hexagonal ZnMoN₂ (#186), face: (0 0 1)
functional: a learned potential, on slabs that it relaxed and DFT didn't
area-weighted surface energy of the Wulff shape (MLIP-relaxed slabs, no DFT relaxation): 2.53 J m-2
fractional contribution of the dominant facet family to the Wulff surface area, using MLFF-relaxed rather than DFT-relaxed slabs: 30 %
equilibrium crystal shape (ECS) flatness (slabs relaxed by ML potential, not DFT): 1.16
Wulff shape elongation (MLIP-relaxed slabs, no DFT relaxation): 1
ECS sphericity from MLFF-relaxed slabs without DFT relaxation: 0.96
{001} contribution to the surface area of the equilibrium crystal shape (ECS), from slabs optimized with an ML potential rather than DFT: 18 %

monoclinic Y₂Zr₃Ge₄ (#14)
functional: r2SCAN
modulus of elasticity in shear: 69 GPa
Young modulus: 170 GPa